r2SCAN+rVV10//rev-vdW-DF2 predicts that the reaction Mo(PhEt)2* → Mo(cyclo[C(CHCH3)CHCHCHCHCH])(PhEt)* + H* on Mo(110) precovered with 4.6 NH per nm² (1.75 nm² cell, PhEt: ethylbenzene) (remark: the same calculation in rev-vdW-DF2 missed its lab check on clean surfaces' barriers) has an energy barrier for the surface reaction from the adsorbed initial state of 0.14 eV and a transition-state energy relative to that on the clean surface, both referenced to the gas phase of 0.93 eV.
RPBE//rev-vdW-DF2 gives the decomposition of chemisorbed or physisorbed SiHN(CH3)2 to surface-bound SiN(CH3)2 and H on Co/Si-terminated CoSi(100) (remark: the top lies below the separated reactants or products) an energy barrier for the surface reaction from the adsorbed initial state of 0.03 eV.
optB88-vdW//rev-vdW-DF2 gives the reaction Co(EtCp)2* → Co(cyclo[C(CHCH3)CHCHCHCH])(EtCp)* + H* on Al/Co-terminated CoAl(110) precovered with 1.9 CH3CH(CH2)CH3 per nm² (lateral cell area: 1.6 nm²) (remark: the same calculation in rev-vdW-DF2 missed its lab check on clean surfaces' barriers; the program warned about an electronic state) an energy barrier for the surface reaction from the adsorbed initial state of 0.88 eV and a transition-state energy relative to that on the clean surface, both referenced to the gas phase of 0.24 eV.
r2SCAN+rVV10//rev-vdW-DF2 predicts that the decomposition of adsorbed SiH3OC(CH3)(CHC(CH3)(O)) to adsorbed SiH2OC(CH3)(CHC(CH3)(O)) and an adsorbed hydrogen atom on the silicon-terminated (011) surface of IrSi (indexed with b < a < c) (remark: the same calculation in rev-vdW-DF2 missed its lab check; a lower, chelated state may have been missed; the saddle has no imaginary mode on a rigid slab; it probably has a faster way to split; the saddle is mainly another motion than the bond's breaking; the top lies below the separated reactants or products) has an energy barrier for the surface reaction from the adsorbed initial state of -0.01 eV.